Crystal & Symmetry & System & Functional & Remark & Result \\
\hline
Mn$_{3}$Fe$_{4}$ (100) surface & C2/m & 8.0 Å thin film & r2SCAN & - & density of states within about 0.2 eV of the Fermi energy 0.489 states/eV per atom; near-E$_{F}$ spin polarization -40.27 %; largest atomic spin magnetic moment 3.937 Bohr magnetons \\
HfNb2VC4 & I4/mmm & neutral Nb-on-Hf antisite, 32-atom cell, from the pure elements & LDA & doubtful: it includes the strain energy of another functional's geometry & E$_{f}$ 1.00 eV \\
Bi$_{2}$Sb$_{4}$Te$_{9}$ & P3m1 & substitutional Sn impurity at the Sb site (Sn$_{\mathrm{Sb}}$) (site 2 of 4), 1 out of 12 & r2SCAN & doubtful: it includes the strain energy of another functional's geometry & energy of substitution -0.07 eV \\
chalcopyrite CuGaS$_{2}$ & - & substitutional Hf impurity at the Cu site (Hf$_{\mathrm{Cu}}$), 1 out of 8 & r2SCAN & doubtful: the moment doesn't fit the electron count, so bands are partly filled on this k-mesh & total magnetic moment per cell 1.594 Bohr magnetons; largest atomic spin magnetic moment 0.665 Bohr magnetons \\
InGa$_{3}$AsSb$_{3}$ & Pmm2 & neutral Ga-site vacancy (V$_{\mathrm{Ga}}$) (site 2 of 3), cell size N$_{atoms}$ = 32 & r2SCAN & - & average outward relaxation of the first-neighbor shell around the defect -0.318 Å; max. displacement of host atoms 0.361 Å \\
Sr2CuP2O8 & C2/m & (001) surface, 6.3 Å film & PBEsol+SOC & not the ground state & largest atomic spin magnetic moment 0.591 Bohr magnetons; magnitude of the largest atomic orbital magnetic moment 0.031 Bohr magnetons \\
Zr$_{2}$VS$_{4}$Te$_{2}$ & Cm & neutral interstitial Li (Li$_{\mathrm{i}}$), relative to the pure elements, supercell of 27 atoms & r2SCAN+D3(BJ) & - & E$_{f}$ -2.58 eV \\
WCo$_{2}$Ni (100) surface & I4/mmm & 9.0 Å thin film & PET-OMat-S (machine-learned potential) & - & γ$_{surf}$ 2.95 J m⁻² \\
Mg$_{5}$CdSSe$_{5}$ & P31m & - & r2SCAN & - & ρ 3.518 g/cm³; average distance from each atom to its closest neighbor 2.527 Å; a-axis length 7.274 Å; c-axis length 6.808 Å; average distance from Cd to its 4 nearest neighbors 2.628 Å; average distance from Mg to its 4 nearest neighbors 2.554 Å \\
YAg2Si2 & I4/mmm & neutral Si-on-Ag antisite, 25-atom cell, from the pure elements & HSE06 & doubtful: it includes the strain energy of another functional's geometry & E$_{f}$ 1.47 eV \\
NaNCO & R3m & - & HSE03 & - & calculated max. energy gap near E$_{F}$ 5.641 eV; calculated HOMO-LUMO energy gap ΔE$_{HL}$ 5.641 eV \\
Ga$_{4}$NP$_{2}$As (010) surface & Cm & 9.3 Å thin film & PBEsol & - & EA 4.29 eV \\
Ga$_{5}$Al$_{3}$P$_{5}$As$_{3}$ & Pm & substitutional O impurity at the P site (O$_{\mathrm{P}}$) (site 5 of 5), 1 out of 10 & PBEsol & - & energy of substitution -1.22 eV \\
Zr$_{2}$Zn$_{3}$Ga$_{3}$ & Pmmm & neutral Zn-site vacancy (V$_{\mathrm{Zn}}$) (site 1 of 3), relative to the pure elements, supercell of 32 atoms & r2SCAN+SOC & doubtful: it includes the strain energy of another functional's geometry & E$_{f}$ 1.62 eV \\
La$_{2}$Pd$_{6}$P (0001) surface & R$\bar{3}$m & 11.3 Å thin film & PBEsol & - & density of states within about 0.2 eV of the Fermi energy 0.418 states/eV per atom \\
Hf$_{2}$Nb$_{3}$TiC$_{6}$ (100) surface & C2/m & 4.8 Å thin film & vdW-DF-C09 & - & work function 3.45 eV \\